Formula; Symmetry; System; Functional; Cell volume per atom [A^3/atom]
BaCaZr₂O₆; Pmm2, orthorhombic; -; DFT (PBE); 14.8
CaZn₂O₃; P3m1, trigonal; -; r2SCAN meta-GGA; 13.7
ordered Sn₀.₅Si₀.₅O₂; I4₁md, tetragonal; -; SevenNet-0 (machine-learned potential); 10.3
CuZnS₂; P3m1, trigonal; +2% biaxial strain in the (0001) plane; PET-MAD-S 1.6 (machine-learned potential); 18.9